DFT results

## bare W(110), reaction [C6H5N]H* + Ta(NtBu)(NMe2)3 → [C6H5N]Ta(NtBu)(NMe2)2* + HNMe2 (Ta(NtBu)(NMe2)3 = (tert-butylimido)tris(dimethylamido)tantalum) at a full inhibitor layer of aniline (bound by aniline → C6H6N* + ½ H2; 2.7 per nm²), 1.48 nm² cell, gas at 10 Pa
transition-state theory on optB88-vdW//r²SCAN+rVV10 results
remark: not checked against measurements; with estimated vibrations
lg(k/s⁻¹) for the reaction starting from the adsorbed state, 250 °C: -2.7

## amorphous HfO2 with 6.7 OH/nm², reaction MoCp2H2 → MoH(C5H5)2* + H* (MoCp2H2 = bis(cyclopentadienyl)dihydridomolybdenum), 1.19 nm² slab cell, gas phase at 10 Pa
transition-state theory on optB88-vdW//r²SCAN+rVV10 results
remark: r2SCAN+rVV10 missed its lab check on sticking probabilities; from a constrained structure, not a true saddle; one patch of a glass that a learned potential made; with estimated vibrations
lg(k/s⁻¹) for the reaction starting from the adsorbed state, 250 °C: -12.3